Calculated properties

compound; symmetry; case; method; remark; substitution energy E_sub [eV]
M'-type YTaO₄; -; Sn_Ta, substitution level 1/4; GAM; doubtful: it includes the strain energy of another functional's geometry; 5.72
In4Al3Sb7; Cm; Ge substituting for Sb (site 5 of 7), 1 in 21; r2SCAN; doubtful; 0.83